When a substitutional tungsten dopant in diamond cubic Si (ground-state configuration in each charge state) is calculated with HSE06, the lowest principal value of the elastic dipole (positive if it expands the crystal) (charge -1, Fermi level at the valence band top) is 2.2 eV, the middle principal value of the elastic dipole (positive if it expands the crystal) (charge -1, Fermi level at the valence band top) is 2.2 eV and the highest principal value of the elastic dipole (positive if it expands the crystal) (charge -1, Fermi level at the valence band top) is 4.5 eV.

We ran rev-vdW-DF2//r²SCAN+rVV10 on Ta(OMe)5 adsorbed on α-cristobalite SiO2(101) with 4.9 single silanols per nm² (molecular adsorbate, areal density 0.61 nm⁻²) (remark: the same calculation in r2SCAN+rVV10 missed its lab check; counts from the monomer, though the vapour can be largely dimers) and found that its adsorption energy (negative if bound) is -1.19 eV.